Computed values

| crystal | space group | system | functional | remark | formation energy [eV per atom] |
|---|---|---|---|---|---|
| HfZrNbN3 | P-3m1, no. 164 | P-3m1 ordered phase, 33% dissimilar pairs | GGA-PBE | - | -1.50 |
| cubic PbHfO3 | Pm-3m | - | GGA-PBEsol | doubtful: it includes the strain energy of another functional's geometry | -2.69 |